{"compound": "bare Cu(111)", "system": "MoO2Cl2 adsorbed on a full inhibitor layer of acetylacetone (enol) (bound by Hacac → C5H7O2* + ½ H2; 2.7 per nm²), less one molecule per cell,, 1.48 nm² cell", "method": "r2SCAN+rVV10", "minimum interatomic distance between O of the adsorbed molecule and Cu of the substrate surface [Å]": 2.03, "minimum interatomic distance between Cl of the adsorbed molecule and Cu of the substrate surface [Å]": 2.35, "minimum interatomic distance between Mo of the adsorbed molecule and Cu of the substrate surface [Å]": 2.59, "z(Mo, precursor) − z(top heavy atom, undisturbed layer) [Å]": -1.2, "net Bader charge of the adsorbed molecule [e]": -0.99}